{"compound": "Tm2Zn17", "space_group": "R-3m", "method": "r2SCAN", "average Bader volume per Tm atom [Å3]": 16.6, "average Bader volume per Zn atom [Å3]": 15.1}